Calculated properties

Crystal & Symmetry & Method & Result \\
\hline
rhombohedral MgAg$_3$Au$_2$ & R32, rhombohedral & r²SCAN & unscreened plasma energy of free electrons 7.31 eV; plasmonic quality −ε1/ε2 at 633 nm 2.7; sunlight absorbed by an opaque piece 17 %; daylight through a 10 nm film 41 %; width of hyperbolic range 0.00 eV; mean interband ε2 from 800 to 2500 nm 35 \\
rhombohedral Hf$_2$Pd$_3$Au$_3$ & R32, rhombohedral & r²SCAN & unscreened plasma energy of free electrons 4.07 eV; lowest plasmon 0.92 eV; width of clear window above plasmon 0.00 eV; sunlight absorbed by an opaque piece 50 %; daylight through a 10 nm film 17 %; width of hyperbolic range 0.00 eV \\
orthorhombic YbPtGe$_2$ & Immm, orthorhombic & r²SCAN & unscreened plasma energy of free electrons 2.84 eV; least unscreened plasma energy over polarisations 2.12 eV; lowest plasmon 16.21 eV; sunlight absorbed by an opaque piece 47 %; daylight through a 10 nm film 29 %; width of hyperbolic range 0.00 eV \\
cubic Nb$_6$RuZn & Pm$\bar{3}$, cubic & r²SCAN & unscreened plasma energy of free electrons 3.75 eV; lowest plasmon 20.27 eV; plasmonic quality −ε1/ε2 at 633 nm 0.41; sunlight absorbed by an opaque piece 31 %; daylight through a 10 nm film 13 %; mean interband ε2 from 800 to 2500 nm 71 \\
tetragonal Nb$_3$Ir$_2$Pd & P4/mmm, tetragonal & r²SCAN & unscreened plasma energy of free electrons 6.36 eV; least unscreened plasma energy over polarisations 4.91 eV; lowest plasmon 12.76 eV; sunlight absorbed by an opaque piece 36 %; daylight through a 10 nm film 15 %; width of hyperbolic range 0.00 eV \\
Y6Pd2Al & Immm & r²SCAN & unscreened plasma energy of free electrons 1.58 eV; least unscreened plasma energy over polarisations 1.39 eV; lowest plasmon 12.08 eV; plasmonic quality −ε1/ε2 at 633 nm 0.20; sunlight absorbed by an opaque piece 42 %; daylight through a 10 nm film 28 % \\
ScRuGe & P-62m & r²SCAN & unscreened plasma energy of free electrons 2.86 eV; least unscreened plasma energy over polarisations 0.66 eV; lowest plasmon 19.19 eV; sunlight absorbed by an opaque piece 46 %; daylight through a 10 nm film 26 %; width of hyperbolic range 0.26 eV \\
tetragonal Ti$_2$MoAu & P4/mmm, tetragonal & r²SCAN & unscreened plasma energy of free electrons 4.41 eV; least unscreened plasma energy over polarisations 4.16 eV; lowest plasmon 12.76 eV; sunlight absorbed by an opaque piece 41 %; daylight through a 10 nm film 14 %; width of hyperbolic range 0.00 eV \\
trigonal GeSiTe$_3$ & P$\bar{3}$1m, trigonal & r2SCAN+rVV10 & unscreened plasma energy of free electrons 2.71 eV; least unscreened plasma energy over polarisations 2.28 eV; lowest plasmon 16.93 eV; sunlight absorbed by an opaque piece 61 %; daylight through a 10 nm film 38 %; width of hyperbolic range 0.00 eV \\
tetragonal TiAgZn & P4/nmm, tetragonal & r²SCAN & unscreened plasma energy of free electrons 3.99 eV; least unscreened plasma energy over polarisations 2.90 eV; lowest plasmon 11.98 eV; plasmonic quality −ε1/ε2 at 633 nm 0.30; sunlight absorbed by an opaque piece 35 %; daylight through a 10 nm film 22 % \\
orthorhombic CaRhSn$_2$ & Cmcm, orthorhombic & r²SCAN & unscreened plasma energy of free electrons 4.22 eV; least unscreened plasma energy over polarisations 3.64 eV; lowest plasmon 14.65 eV; sunlight absorbed by an opaque piece 46 %; daylight through a 10 nm film 33 %; width of hyperbolic range 0.00 eV \\
orthorhombic Pd$_5$In$_2$Ga & Pbam, orthorhombic & r²SCAN & unscreened plasma energy of free electrons 3.98 eV; least unscreened plasma energy over polarisations 3.76 eV; plasmonic quality −ε1/ε2 at 633 nm 0.59; sunlight absorbed by an opaque piece 35 %; daylight through a 10 nm film 32 %; width of hyperbolic range 0.00 eV \\
TaNb3Ni2 & Fmm2 & r²SCAN & unscreened plasma energy of free electrons 3.79 eV; least unscreened plasma energy over polarisations 3.44 eV; lowest plasmon 10.56 eV; plasmonic quality −ε1/ε2 at 633 nm 0.22; sunlight absorbed by an opaque piece 36 %; daylight through a 10 nm film 18 % \\
orthorhombic Ba$_3$Ag$_2$In & Cmmm, orthorhombic & r²SCAN & unscreened plasma energy of free electrons 3.29 eV; least unscreened plasma energy over polarisations 2.65 eV; lowest plasmon 6.63 eV; plasmonic quality −ε1/ε2 at 633 nm 0.14; sunlight absorbed by an opaque piece 45 %; daylight through a 10 nm film 44 % \\
tetragonal Ti$_8$Ni$_3$Ru & P4/mmm, tetragonal & r²SCAN & unscreened plasma energy of free electrons 3.89 eV; least unscreened plasma energy over polarisations 2.62 eV; lowest plasmon 15.62 eV; sunlight absorbed by an opaque piece 40 %; daylight through a 10 nm film 18 %; width of hyperbolic range 0.00 eV \\
cubic Pt$_7$Cu & Fm$\bar{3}$m, cubic & r²SCAN & unscreened plasma energy of free electrons 7.37 eV; plasmonic quality −ε1/ε2 at 633 nm 1.1; sunlight absorbed by an opaque piece 20 %; daylight through a 10 nm film 19 %; mean interband ε2 from 800 to 2500 nm 49 \\
Ca4Pd2AgAu & R-3m & r²SCAN & unscreened plasma energy of free electrons 5.49 eV; lowest plasmon 9.73 eV; plasmonic quality −ε1/ε2 at 633 nm 1.4; sunlight absorbed by an opaque piece 32 %; daylight through a 10 nm film 48 %; width of hyperbolic range 0.00 eV \\
ScHfGa2 & Amm2 & r²SCAN & unscreened plasma energy of free electrons 3.84 eV; least unscreened plasma energy over polarisations 2.66 eV; lowest plasmon 14.42 eV; sunlight absorbed by an opaque piece 48 %; daylight through a 10 nm film 34 %; width of hyperbolic range 0.00 eV \\
tetragonal RuAuAl$_2$ & P4/mmm, tetragonal & r²SCAN & unscreened plasma energy of free electrons 5.66 eV; least unscreened plasma energy over polarisations 4.08 eV; lowest plasmon 20.18 eV; plasmonic quality −ε1/ε2 at 633 nm 0.33; sunlight absorbed by an opaque piece 43 %; daylight through a 10 nm film 39 % \\
Ca3Al2Ge2 & C2/m & r²SCAN & unscreened plasma energy of free electrons 3.05 eV; least unscreened plasma energy over polarisations 2.08 eV; lowest plasmon 12.86 eV; sunlight absorbed by an opaque piece 54 %; daylight through a 10 nm film 32 %; width of hyperbolic range 0.26 eV \\
Mg4Pt5Ga & P4/mmm & r²SCAN & unscreened plasma energy of free electrons 6.05 eV; least unscreened plasma energy over polarisations 5.88 eV; lowest plasmon 15.70 eV; plasmonic quality −ε1/ε2 at 633 nm 0.50; sunlight absorbed by an opaque piece 33 %; daylight through a 10 nm film 29 % \\
hexagonal SrHf$_3$As$_4$ & P6$_3$/mmc, hexagonal & r²SCAN & unscreened plasma energy of free electrons 3.25 eV; least unscreened plasma energy over polarisations 2.47 eV; lowest plasmon 17.61 eV; sunlight absorbed by an opaque piece 54 %; daylight through a 10 nm film 35 %; width of hyperbolic range 0.21 eV \\
cubic Ni$_5$PdS$_8$ & F$\bar{4}$3m, cubic & r²SCAN & unscreened plasma energy of free electrons 2.87 eV; lowest plasmon 4.65 eV; width of clear window above plasmon 0.00 eV; plasmonic quality −ε1/ε2 at 633 nm 0.44; sunlight absorbed by an opaque piece 43 %; daylight through a 10 nm film 33 % \\
orthorhombic TbAuAl & Pnma, orthorhombic & r²SCAN & unscreened plasma energy of free electrons 3.52 eV; least unscreened plasma energy over polarisations 2.75 eV; lowest plasmon 13.62 eV; plasmonic quality −ε1/ε2 at 633 nm 0.26; sunlight absorbed by an opaque piece 42 %; daylight through a 10 nm film 32 % \\
Sr2MgAu2 & Immm & r²SCAN & unscreened plasma energy of free electrons 4.50 eV; least unscreened plasma energy over polarisations 3.84 eV; lowest plasmon 4.37 eV; width of clear window above plasmon 0.00 eV; plasmonic quality −ε1/ε2 at 633 nm 1.4; sunlight absorbed by an opaque piece 30 % \\
orthorhombic YRhCu$_4$ & Cmmm, orthorhombic & r²SCAN & unscreened plasma energy of free electrons 4.50 eV; least unscreened plasma energy over polarisations 3.19 eV; lowest plasmon 12.31 eV; plasmonic quality −ε1/ε2 at 633 nm 0.37; sunlight absorbed by an opaque piece 33 %; daylight through a 10 nm film 20 % \\
Sr2AuZnN & P21/m & r²SCAN & unscreened plasma energy of free electrons 2.30 eV; least unscreened plasma energy over polarisations 1.23 eV; lowest plasmon 10.31 eV; sunlight absorbed by an opaque piece 56 %; daylight through a 10 nm film 55 %; width of hyperbolic range 0.17 eV \\
hexagonal MoAl$_5$ & P6$_3$22, hexagonal & r²SCAN & unscreened plasma energy of free electrons 3.79 eV; least unscreened plasma energy over polarisations 3.56 eV; lowest plasmon 18.10 eV; sunlight absorbed by an opaque piece 46 %; daylight through a 10 nm film 12 %; width of hyperbolic range 0.00 eV \\
LaRuGa2 & Pnma & r²SCAN & unscreened plasma energy of free electrons 1.69 eV; least unscreened plasma energy over polarisations 1.09 eV; lowest plasmon 14.41 eV; sunlight absorbed by an opaque piece 47 %; daylight through a 10 nm film 21 %; width of hyperbolic range 0.00 eV \\
tetragonal HfTiGe$_2$Sb$_2$ & P4mm, tetragonal & r²SCAN & unscreened plasma energy of free electrons 4.21 eV; least unscreened plasma energy over polarisations 2.46 eV; lowest plasmon 17.88 eV; sunlight absorbed by an opaque piece 48 %; daylight through a 10 nm film 17 %; width of hyperbolic range 0.00 eV \\
orthorhombic CuZn$_4$Al & Fmmm, orthorhombic & r²SCAN & unscreened plasma energy of free electrons 6.27 eV; least unscreened plasma energy over polarisations 5.74 eV; lowest plasmon 12.74 eV; plasmonic quality −ε1/ε2 at 633 nm 0.61; sunlight absorbed by an opaque piece 24 %; daylight through a 10 nm film 11 % \\
Sr2Pt2In3Sn & Cm & r²SCAN & unscreened plasma energy of free electrons 4.06 eV; least unscreened plasma energy over polarisations 3.62 eV; lowest plasmon 11.81 eV; plasmonic quality −ε1/ε2 at 633 nm 0.03; sunlight absorbed by an opaque piece 43 %; daylight through a 10 nm film 30 % \\